Simulation summary

initially clean bixbyite In2O3(111) with 3.4 O atoms per nm² each replaced by 2 F, reaction O(surface) + 2 HF(g) → 2 F(surface) + H2O(g), 1.78 nm² cell by r2SCAN+rVV10 (remark: not checked against measurements; a rebuilt layer, which a real surface needn't reach) => mean reaction energy (from zero up to this coverage) -1.89 eV, mean reaction energy (from 1.7 per nm² up to this coverage) -1.51 eV